Computed values

LaKSSe (11-20) surface in R3m, 6.5 Å film; HSE06; calculated Eg (direct) 2.607 eV
PtPd3Te8 in C2/m; rev-vdW-DF2; density of states within about 0.4 eV of the Fermi energy 0.454 states/eV per atom
AlAuTa2 (110) surface in P4/mmm, 6.0 Å film; r2SCAN; density of states within about 0.2 eV of the Fermi energy 0.727 states/eV per atom
AlWNb6 in Pm-3; OFR2; density of states within about 0.4 eV of the Fermi energy 0.846 states/eV per atom
Ga5Mg (110) surface in C2/m, 14.7 Å film; HSE06; calculated VBM–CBM gap 0.00 eV
RuThSi3 (100) surface in I4mm, 6.3 Å film; MS1 (remark: doubtful: it includes the strain energy of another functional's geometry); E_surf 1.53 J m-2
GaAg2PdY4 (10-10) surface in R-3m, 5.8 Å film; PBEsol; density of states within about 0.2 eV of the Fermi energy 0.872 states/eV per atom
Hg2PCl2 in C2/m, Ag_Hg defect (next to 1 Cl and 1 P), 1 in 12; LDA (remark: doubtful: the moment doesn't fit the electron count, so bands are partly filled on this k-mesh); calculated maximum gap around the Fermi energy 0.978 eV; calculated E_LUMO − E_HOMO 0.000 eV
Si6CGe5 in Pm, neutral Ge vacancy (site 5 of 5), 24-atom cell, from the pure elements; MACE-MPA-0 (machine-learned potential); E_form 1.67 eV
ZnCo3 (11-20) surface in R-3m, 7.5 Å film; PBEsol; work function 4.48 eV
Cd2PbSe3 (010) surface in C2/c, 6.2 Å film; r2SCAN; VBM depth below vacuum 4.65 eV
Y3Ge5 in P-62c, Lu_Y defect, 1 in 12; PBEsol; density of states within about 0.4 eV of the Fermi energy 0.307 states/eV per atom
Zn3PtRhIrY3 in P3, Rh_i^{0} defect, 27-atom cell; MS1; density of states within about 0.4 eV of the Fermi energy 0.495 states/eV per atom
Ag5LaF8 in I-4m2; HSE06; calculated maximum gap around the Fermi energy 2.649 eV; calculated E_LUMO − E_HOMO 2.649 eV
Zr2I2BrCl in P1; rVV10; reciprocal of the direction-averaged inverse hole effective mass 1.032 m_0; VRH shear modulus G 15.03 GPa; aggregate Young's modulus Y (VRH) 37.88 GPa; frequency of the highest optical mode at Γ in the computed cell 281.9 cm⁻¹; excess enthalpy over a mechanical mixture of Cm ZrICl and Cm ZrIBr 2.023 meV atom⁻¹; νH 0.260
RuCr3V3Mn in Pmmm; OFR2; ΔHf -0.15 eV/atom
Fe4Co6NiPd5 in P-1; EAM (force field) (remark: doubtful: the cells may differ in a second way, such as a distortion that only some of them made, so their differences needn't come from the stated change); excess enthalpy over a mechanical mixture of C2/m Fe2Co3Ni3 and C2/m Fe2Co3Pd3 4.978 meV atom⁻¹
WTaSe4 in P-6m2, Se_W^{0} defect, 24-atom cell, from the pure elements; r2SCAN+rVV10; E_form 4.40 eV
W4Nb (110) surface in C2/m, 8.5 Å film; HSE06; density of states within about 0.2 eV of the Fermi energy 0.576 states/eV per atom
TiAu4 in I4/m; SevenNet-l3i5 (machine-learned potential); VRH shear modulus G 17.85 GPa; aggregate Young's modulus Y (VRH) 51.37 GPa; elastic tensor component C11 166.9 GPa; elastic tensor component C12 119.8 GPa; elastic tensor component C13 131.8 GPa; elastic tensor component C33 154.0 GPa
B3PAsSb in Cm; r2SCAN+D3(BJ); calculated maximum gap around the Fermi energy 0.817 eV; calculated E_LUMO − E_HOMO 0.817 eV
MoW4Ta3 in P4/mmm, Bi_Ta defect (site 2 of 2), 1 in 12; HSE06; density of states within about 0.4 eV of the Fermi energy 0.477 states/eV per atom
ReRa2AgS2O4 in I4/mmm; OFR2; ΔHf -1.57 eV/atom
ScTlTe2 in R-3m, As substituting for Te, 1 in 14; r2SCAN; energy of substitution 1.06 eV
In2Ni4PrLa in C2/m; PBEsol; cell volume per atom 18.3 Å³/atom
CaFeIrP2 in I-4m2; LDA; density of states within about 0.4 eV of the Fermi energy 0.484 states/eV per atom
Cd2OTe (110) surface in I-42d, 4.1 Å film; r2SCAN+rVV10; E_surf 0.41 J m-2
BiTl5Te4 in C2/m; HSE06; smallest interatomic separation 3.137 Å
wolframite-type TaScO4, Pt_Sc defect, 1 in 4; PBEsol (remark: doubtful); calculated maximum gap around the Fermi energy 1.209 eV
LiCNS (010) surface in Pnma, 7.3 Å film; PBEsol; E_surf 0.12 J m-2
W4Mo4SeSTe14 in P1; SCAN+rVV10 (remark: doubtful: it includes the strain energy of another functional's geometry); ΔHf -0.20 eV/atom
fluorite-type PtAl2 in Fm-3m, Zn substituting for Al, 1 in 16; PET-OMAD-S (machine-learned potential); energy of substitution 0.85 eV